According to r2SCAN, PbSi2C2Sn (Imm2) (at 3 GPa) has a volume per atom of 18 Å³ per atom.